First-principles data

- gas-phase dissociative ionization e⁻ + InCl3(NMe3) → InCl2(NMe3) + Cl⁺ + 2 e⁻: B2GP-PLYP-D3(BJ)//ωB97X-D3(BJ) (remark: not checked against measurements) thermochemical threshold energy at 0 K 16.95 eV